With r²SCAN+rVV10 on rescaled r²SCAN geometries, we obtain for the V_Si–N complex in Mo3Si [Pm-3n] (remark: not checked against measurements) a log10 of the vacancies per host atom needed to trap half of the N (100 °C) of -29.9, a log10 of the vacancies per host atom needed to trap half of the N (400 °C) of -16.8 and a log10 of the vacancies per host atom needed to trap half of the N (800 °C) of -10.7.

With HSE06 ΔSCF, we obtain for a Ga atom (bonded to 3 N at 1.88 to 1.89 Å and 1 F at 2.19 Å; bonded to the added F; 0.9 Å into the GaN from the interface at the Ga face (0001) of GaN) at an N vacancy with added F (charge +2; 1.6 Å into the GaN from the interface at the Ga face (0001) of GaN) in a stack of Al0.25Ga0.75N coherently grown on (0001)-oriented GaN (remark: atoms' shifts narrowly missed their lab check; one small model of the interface; the alloy is an ordered stand-in) a core-level Ga 2p binding-energy shift (relative to the mean line inside the GaN without the defect) of 1.66 eV.

With DD-r²SCAN, we obtain for a nearest-neighbor O_{N}–Sc_{Al} pair in w-AlN (most stable configuration of each charge state) (remark: not checked against measurements) a transition level above valence band (0/-1) of 5.88 eV, a pressure coefficient of the transition level's height above the valence band (0/-1) of 31 meV/GPa and a pressure coefficient of the transition level's depth below the conduction band (0/-1) of 13 meV/GPa.

Calculations on the cleavage of the Ga–O bond in the Ga(OH)2(H2O)–OZn(OH)(H2O)2 cluster (a model of In, Ga, Zn or Sn oxide, e.g. IGZO or ITO) by aqueous HF (with 3 extra explicit water molecules and 1 M etchant, route where the new group first attaches to the metal) with LC-ωPBE-D3(BJ)/SMD//B3LYP-D4 (remark: this method missed its lab check; the change with temperature is unreliable; the metal has fewer neighbors than in many solids, so may react far more easily than its film; the metal may hold too few waters; ωB97M-V's barriers on metals are below measured ones; forms with a further bridge, which can be much lower, were left out) yield a log10 of the Eyring rate per bond in s⁻¹ (80 °C, 1 mol/L of etchant) of 7.2.

With r²SCAN+rVV10, we obtain for the band of the skeletal bend at CH bonded to two C (mixed with the C-C stretch of CH bonded to two C; bend of CH bonded to two C; the highest in wavenumber of 4 such; one mode per cell) at the reacting site after the step O-H* + SiPh(OMe)3 → O-SiPh(OMe)2* + MeOH on hydroxylated alpha-Al2O3 (0001) carrying 15.3 × 10¹⁴ bridging OH/cm² (1.4 nm² supercell) (remark: such values missed their lab check in r2SCAN+rVV10; the product may have lower forms) a harmonic wavenumber of 1053 cm-1 and a harmonic wavenumber with D in place of H of 856 cm-1.

Calculations on the W_{Sn} defect in rutile SnO2 (charge +1, spin 1/2, about D2h symmetry, nucleus: O with 3 Sn at 2.06 Å, 3.61 Å from the atom with the most spin, mean of 4 alike) with r²SCAN on HSE06 geometries (remark: sensitive to the k-mesh; in a test radical the isotropic part was over 25% off the all-electron value) yield an isotropic ¹⁷O hyperfine coupling a of -1.28 MHz and an axial ¹⁷O hyperfine coupling b (A∥ = a + 2b) of 0.23 MHz.

With r²SCAN with a full core hole, we obtain for an O atom (neighbours Ga at 1.82 Å (which has 4 O), Zn at 1.99 Å (4 O), Zn at 2.07 Å (4 O), Zn at 2.10 Å (4 O)) in amorphous GaZnO_x (Ga/Zn = 1/5) (pristine structure from quench run 5, 1 eV line broadening, absolute energy scale set by the measured peak of ZnO) (remark: such values missed their lab check; a learned potential made the glass) an onset of the O K-edge absorption (where the cross-section reaches 0.25 Mb) of 532.43 eV, a centroid of the O K-edge absorption (over 528 to 548 eV) of 538.70 eV, a peak energy of the O K-edge absorption (1st of 3 peaks) of 534.9 eV, a peak energy of the O K-edge absorption (2nd of 3 peaks) of 538.1 eV and a peak energy of the O K-edge absorption (3rd of 3 peaks) of 544.0 eV.

Calculations on a C atom (in C2H6ClSi; bonded to 3 H and Si; one of 2 alike) of reacted SiMe2Cl2 (split into C2H6ClSi (on O and Zr) and Cl (on Zr)) on clean monoclinic ZrO2(-111) surface (0.75 nm⁻² coverage) with r²SCAN ΔSCF on r²SCAN+rVV10 geometries (remark: not checked against measurements; other products may be lower) yield a core-level C 1s binding-energy shift (relative to C bonded to 3 H and Si in gaseous SiMe2Cl2) of -0.93 eV, an initial-state part of the C 1s shift (relative to C bonded to 3 H and Si in gaseous SiMe2Cl2) of 0.07 eV and a final-state (screening) part of the C 1s shift (relative to C bonded to 3 H and Si in gaseous SiMe2Cl2) of -1.00 eV.

With one-shot HSE06 on r²SCAN+rVV10 orbitals and geometries, we obtain for a vacuum-separated Hf0.5Zr0.5O2 (100) slab containing 3 cation planes and constructed from the tetragonal structure (space group P42/nmc) (clean slab, Hf and Zr on alternating planes, indexed to a 3.6 × 3.6 × 5.2 Å bulk cell) (remark: not checked against measurements; the film left that phase as it relaxed, and what it became depends on the search; the k-mesh can miss a band edge) an ionisation energy (face with the higher vacuum level) of 8.58 eV and a calculated band gap (counting any surface states) of 5.76 eV.

Calculations on Co [P6_3/mmc] (triaxial tension, σ1 = σ2 = σ3) with RPBE (remark: past the first instability in PBEsol) yield a hydrostatic tensile stress (at 8% mean linear strain) of 25.6 GPa, a hydrostatic tensile stress (at 10% mean linear strain) of 27.8 GPa, a hydrostatic tensile stress (at 12% mean linear strain) of 29.0 GPa, a hydrostatic tensile stress (at 14% mean linear strain) of 29.5 GPa, a hydrostatic tensile stress (at 16% mean linear strain) of 29.5 GPa and a hydrostatic tensile stress (at 18% mean linear strain) of 29.0 GPa.

With r²SCAN+rVV10//rev-vdW-DF2, we obtain for gaseous In2(C5H10N)2(Me)4 in the saturated vapor over solid In2(C5H10N)2(Me)4 (C5H10N has SMILES [NH-]C1CCCC1) (molecular crystal, space group P21, hypothetical packing copied from the Al analogue) (remark: the same calculation in rev-vdW-DF2 missed its lab check on differences between like compounds; melting and decomposition are ignored; the real compound may be bridged, and far less volatile) a mole fraction (at the temperature where the vapor pressure is 1 Torr) of 1.

With r²SCAN with a full core hole, we obtain for an O atom (neighbours Ga at 1.77 Å (which has 4 O), Zn at 1.88 Å (4 O), Zn at 1.97 Å (4 O)) in amorphous In-Ga-Zn-O (In:Ga:Zn = 2:1:3) (pristine structure from quench run 2, 1 eV line broadening, absolute energy scale set by the measured peak of ZnO) (remark: such values missed their lab check; a learned potential made the glass) an onset of the O K-edge absorption (where the cross-section reaches 0.25 Mb) of 532.36 eV, a centroid of the O K-edge absorption (over 528 to 548 eV) of 538.81 eV, a peak energy of the O K-edge absorption (1st of 2 peaks) of 535.0 eV and a peak energy of the O K-edge absorption (2nd of 2 peaks) of 540.9 eV.

Calculations on RuO2 [P42/mnm] (rutile-type structure, in tension along [110], other stresses relaxed) with DFT-r2SCAN (remark: run without spin, though a magnetic state lies lower at the highest stress) yield a strain energy (at 1% tensile strain) of 1.4 meV/atom and a strain energy (at 2.5% tensile strain) of 8.8 meV/atom.

With DFT-r2SCAN, we obtain for Zn diffusion by exchange with a vacancy in RuTi [Pm-3m] (occupying the Ti lattice site, associated with a missing Ti atom) (remark: not checked against measurements; an upper bound; activation energies built on it missed their lab check) a migration barrier (in all three dimensions) of 2.68 eV and a top of the highest hop in which the guest moves (above the lowest guest-vacancy pair) of 1.98 eV.

With r²SCAN-D4/SMD//B3LYP-D4, we obtain for Si–C scission (cluster: Si(OH)3-CH3, model for: low-k OSG, etchant: aq. OH⁻) (1 M etchant, 4 more waters treated explicitly, associative channel) (remark: this method missed its lab check; B3LYP-D4 and ωB97M-V disagree, so the saddle may be misplaced) a Gibbs energy barrier at 25 °C (largest rise from the reactants or any minimum reached first) of 137.8 kJ/mol and a log10 of the Eyring rate per bond in s⁻¹ (25 °C, 1 mol/L of etchant) of -11.4.

With DFT-HSE06, we obtain for the As_{O} defect in zincite (ZnO) (N↑ − N↓ equivalent to 2 μB at q = +1 and 1 μB at q = 0) (remark: such values missed their lab check) a relaxation energy (charge +1, from the geometry of charge 0) of 0.64 eV, a Huang Rhys factor (charge +1, from the geometry of charge 0) of 24, an effective phonon energy (charge +1, along the +1/0 configuration coordinate) of 21 meV, a relaxation energy (charge 0, from the geometry of charge +1) of 0.67 eV, a Huang Rhys factor (charge 0, from the geometry of charge +1) of 22 and an effective phonon energy (charge 0, along the +1/0 configuration coordinate) of 24 meV.